DFT results

Gd-doped wurtzite Al0.83Sc0.17N with Gd on 2.08% of cation sites, cell and ions relaxed to zero stress, one Al39Sc8GdN48 SQS cell, single ferroelectric domain
functional: r2SCAN+rVV10
remark: not checked against measurements
piezoelectric coefficient e33: 1.93 C/m2
piezoelectric coefficient e31: -0.67 C/m2
piezoelectric coefficient e15: -0.32 C/m2
effective thin-film piezoelectric coefficient e31,f: -1.53 C/m2

In-doped wurtzite Al0.83Sc0.17N with In on 4.17% of cation sites, cell and ions relaxed to zero stress, one Al38Sc8In2N48 SQS cell, single ferroelectric domain
functional: LDA
remark: not checked against measurements
piezoelectric coefficient e33: 2.01 C/m2
piezoelectric coefficient e31: -0.73 C/m2
piezoelectric coefficient e15: -0.34 C/m2
effective thin-film piezoelectric coefficient e31,f: -1.67 C/m2

Mg-doped wurtzite Al0.75Sc0.25N with 12.5% cation substitution and compensating N vacancies on 4.17% of N sites, cell and ions relaxed to zero stress, one Al30Sc12Mg6N46 SQS cell, single ferroelectric domain
functional: r2SCAN
remark: not checked against measurements
piezoelectric coefficient e33: 2.45 C/m2
piezoelectric coefficient e31: -0.62 C/m2
piezoelectric coefficient e15: -0.22 C/m2
effective thin-film piezoelectric coefficient e31,f: -2.09 C/m2

polar orthorhombic (Pca21) HfO2 with Sn on 6.25% of the cation sites, stress-free, one quasi-random Hf30Sn2O64 cell, single domain, axis 1 the long one and 3 along the polarization as counted from fluorite
functional: HSE06
remark: not checked against measurements
piezoelectric coefficient e33: -1.76 C/m2
piezoelectric coefficient e31: -2.74 C/m2
piezoelectric coefficient e32: -1.71 C/m2
piezoelectric coefficient e15: -0.46 C/m2
piezoelectric coefficient e24: 0.43 C/m2